DFT results

Crystal	Space group	Case	Theory	Remark	Result
beta-Ga2O3	C2/m	vanadium (V, which isn't a vacancy) on Ga's site, in its lowest form at each charge	DFT-HSE06	not checked against measurements	defect relaxation volume in charge state +2 at EF = E_VBM 2.2 Å^3; relaxation volume for q = +2, EF at the CBM 17.0 Å^3; slope of defect formation energy vs. (001) biaxial tensile strain, charge state +2, Fermi level at VBM -47 meV/%; dE^f/dε under [100] uniaxial tension, charge state +2, EF = EV -20 meV/%
2H-aluminum nitride	-	C_N-S_N associate, ground-state configuration in each charge state	DD-r2SCAN	not checked against measurements	defect relaxation volume in charge state +1 at EF = E_VBM 15.5 Å^3; relaxation volume for q = +1, EF at the CBM 22.5 Å^3; slope of defect formation energy vs. (001) biaxial tensile strain, charge state +1, Fermi level at VBM -277 meV/%; rate of change of the formation energy with uniaxial-stress tensile strain along [100], q = +1, Fermi energy at the valence band edge, lowest value over orientations -106 meV/%; formation energy change per unit tensile strain under [100] uniaxial stress, highest value over orientations, q = +1, EF at the valence band maximum -95 meV/%